Simulation summary

pristine ruthenium (0001) substrate, Al atom (bonded to 3 C, and to 3 Ru of the surface) of intact adsorbed AlMe3, coverage 0.99 per nm²
functional: r²SCAN+rVV10
remark: at best metastable, as a reacted form is lower
shortest bond length Al-C: 2.01 Å
longest bond length Al-C: 2.11 Å
shortest bond length Al-Ru (to the surface): 2.47 Å
longest bond length Al-Ru (to the surface): 2.51 Å
height above the adsorbate-free surface's top heavy atom: 1.9 Å